Simulation summary

Compound, Symmetry, Case, Functional, Remark, γ_surf [J m-2]
monoclinic Cu13Ni3, No. 12, "(110) surface, spin polarization neglected", r2SCAN, -, 2.0
cubic CInNd3, No. 221, (100) surface, r2SCAN, -, 0.9
hexagonal InN3Sc4, No. 194, (0001) surface, r2SCAN, -, 1.7
Bi4Te3S3, R3m, (0001) surface, r2SCAN+D4, -, 0.1
monoclinic GaSi3Ti2, No. 5, (001) surface, r2SCAN, -, 1.7
monoclinic O12Sn4TiZr3, No. 6, (021) surface, r2SCAN, may be polar, 1.3
monoclinic Cu2GeS2Te2Zn, No. 5, (100) surface, r2SCAN+rVV10, -, 0.5
orthorhombic Ge4Lu4Mg, No. 62, (100) surface, r2SCAN, -, 1.1
Ba(O2)2, C2/c, (112) surface, r2SCAN+rVV10, -, 0.5
Nb3Mo3AlSn, Pmm2, (120) surface, r2SCAN+rVV10, -, 2.8
Sc7Al3, Immm, (101) surface, PBEsol, -, 1.5
trigonal Co5Fe, No. 164, (11-20) surface, r2SCAN, -, 2.5